GeHfSiO6 (P1) by DFT-PBE (remark: doubtful: it includes the strain energy of another functional's geometry) => energy of mixing from GeSi2O6 and GeHf2O6 in the C2 structure 3.640 meV/atom